Simulation summary

- H/Si(100)-(2×1) with H-Si-Si-H dimers, etch step (*Si)2(*SiH)Si• + Cl2(g) → (*Si)2(*SiH)SiCl + Cl(g) (the dangling bond taking Cl from Cl2), 1.18 nm² surface cell: HSE06-D3(BJ)//r²SCAN+rVV10 (remark: not checked against measurements; without the halogen atom's spin-orbit coupling) reactant adsorption energy (negative if bound) -0.32 eV
- amorphous SiO2 with 1.4 free OH per nm², ligand transfer O* + Hacnac → O-H* + acnac* (acnac = 4-iminopent-2-en-2-olate), which hands acnac to a top Si atom (originally bonded to 4 O), 1.45 nm² cell: rev-vdW-DF2//r²SCAN+rVV10 (remark: not checked against measurements; another Si also takes a fifth neighbour, which the equation doesn't show; one patch of a glass that a learned potential made; the site is in a strained three-membered ring; the surface is metastable, as it has a lower form) adsorption energy before reaction (negative if bound) -2.11 eV, reaction energy referenced to the separated reactants -0.89 eV
- H-covered Ge(110) with one adatom bound to each topmost Ge, etch step (*Ge)(*GeH)GeF2 + H2O(g) → (*Ge)GeF2(OH) + *GeH2 (H2O breaking the Ge-Ge chain bond; once the site has reacted with 1 HF), 1.36 nm² surface cell: r²SCAN+rVV10 (remark: not checked against measurements) reactant adsorption energy (negative if bound) -0.33 eV, ΔE<sub>rxn</sub> from isolated reactants to product 0.31 eV
- hydroxylated monoclinic HfO<sub>2</sub>(-111) surface with terminal and bridging OH densities of 2.3 and 2.3 nm⁻², respectively, reaction Ni(CO)4 → Ni(CO)3* + CO (neutral ligand's displacement), 1.31 nm² surface cell: rev-vdW-DF2//r²SCAN+rVV10 (remark: not checked against measurements) adsorption energy before reaction (negative if bound) -0.54 eV, reaction energy after desorption of the gaseous product, relative to the separated reactants 0.49 eV, E<sub>rxn</sub> at the most stable site found (separated products vs. separated reactants) 0.35 eV, reaction energy excluding product desorption (separated reactants to adsorbed products) -0.02 eV, product desorption energy 0.51 eV
- mixed-dimer (2×4) reconstruction of otherwise bare InP(001), reaction H2(g) + Cl* → H* + HCl(g) (exchange with a surface group; the molecule's H atom bonds to the surface group's Cl atom, and the rest of the molecule stays on the surface) at a surface In atom, H* on an P next to the site, 2.77 nm² cell: rev-vdW-DF2//r²SCAN+rVV10 (remark: not checked against measurements) adsorption energy before reaction (negative if bound) -0.06 eV, reaction energy after desorption of the gaseous product, relative to the separated reactants 1.19 eV, reaction energy excluding product desorption (separated reactants to adsorbed products) 0.97 eV, product desorption energy 0.22 eV
- β-Si<sub>3</sub>N<sub>4</sub>(0001) with a mixed termination of 6.0 NH and 6.0 F per nm², etch step (*N)2SiF2 + H2O(g) → (*N)SiF2(OH) + *NH (H2O breaking the Si-N back bond; once the site has reacted with 1 HF; the site also has a dative bond to *NH2), 1.50 nm² surface cell: HSE06-D3(BJ)//r²SCAN+rVV10 with a ωB97M-V cluster correction (remark: not checked against measurements) reactant adsorption energy (negative if bound) -0.38 eV
- wurtzite-type ZnO(10-10), clean surface, ligand transfer O* + CH3COCl → O-CO(CH3)* + Cl*, which hands Cl to a top Zn atom (originally bonded to 3 O), 1.34 nm² surface cell: RPBE//r²SCAN+rVV10 (remark: not checked against measurements) adsorption energy before reaction (negative if bound) 0.05 eV, reaction energy referenced to the separated reactants -1.77 eV, product energy relative to the isolated reactants, at the most favourable site found -1.89 eV